HSE06 run on Ti-Nb-Mo compound TiNb5Mo6 (Immm), (001) surface, 6.8 Å thick layer finished: theoretical band gap Eg = 0.00 eV
r2SCAN+rVV10 run on zirconium tantalum molybdenum sulfide (ZrTa2MoS8) (Pmm2) finished: density of electronic states g(E) within roughly 0.4 eV on either side of the Fermi level = 0.355 states/eV per atom, spin polarisation near the Fermi level = 17.36 %, largest local magnetic moment (spin contribution) = 0.336 μ_B
LDA run on Li2CdTl (F-43m), (110) surface, 9.5 Å film finished: theoretical band gap Eg = 0.00 eV
EV93 run on Cu3SiTe4 (I-42m), Co substituting for Cu (site 2 of 2), sublattice concentration 1/12 finished: density of electronic states g(E) within roughly 0.4 eV on either side of the Fermi level = 0.427 states/eV per atom, spin polarisation near the Fermi level = 3.23 %, M_tot per cell = 2.333 μ_B, largest local magnetic moment (spin contribution) = 1.971 μ_B
LDA run on yttrium copper selenide (YCuSe2) (P2_1/c), neutral Li interstitial defect, 32 atoms per supercell, pure elements as reference (remark: doubtful: it includes the strain energy of another functional's geometry) finished: formation enthalpy = -0.27 eV
PBEsol run on Fe-Co-Al compound FeCoAl2 (I4_1/amd), Ni substituting for Fe, 12.5% Ni-doped finished: density of electronic states g(E) within roughly 0.4 eV on either side of the Fermi level = 0.744 states/eV per atom, spin polarisation near the Fermi level = -18.80 %, M_tot per cell = 1.729 μ_B, largest local magnetic moment (spin contribution) = 0.561 μ_B
PBEsol run on strontium gallium silicide (SrGaSi) (P-6m2), Al substituting for Ga, sublattice concentration 1/8 finished: density of electronic states g(E) within roughly 0.4 eV on either side of the Fermi level = 0.369 states/eV per atom
LDA run on palladium tin antimonide (Pd2Sn4Sb) (R-3m), Co substituting for Pd, sublattice concentration 1/8 finished: density of electronic states g(E) within roughly 0.4 eV on either side of the Fermi level = 0.509 states/eV per atom
PET-MAD-S 1.6 (machine-learned potential) run on AuCu3-type Ir3U, (111) surface, 6.9 Å thick layer finished: γ_surf = 2.08 J m⁻²
r²SCAN run on tin lead cadmium sulfide (Sn2PbCd2S5) (C2/m) finished: directionally averaged hole effective mass (harmonic mean) = 0.275 m_e
r²SCAN run on scandium gallium aluminum nitride (Sc3GaAl4N8) (Cm), Sr substituting for Sc (site 1 of 3), sublattice concentration 1/6 finished: substitution energy E_sub = 5.16 eV
r²SCAN run on MnPt2Ni9 (P-3m1), (0001) surface, 6.2 Å film (remark: doubtful: it includes the strain energy of another functional's geometry) finished: γ_surf = 1.72 J m⁻²